Simulation summary

| Formula | Space group | System | Method | Remark | Result |
|---|---|---|---|---|---|
| (112̄0) AuPdSn₂ surface | P3̄m1 | film thickness 8.5 Å | DFT-PBEsol | - | work function Φ 4.50 eV |
| MoS₃SeW | Pm | 2D slab, number of layers: 1 | DFT-HSE06 | doubtful | IP 6.23 eV |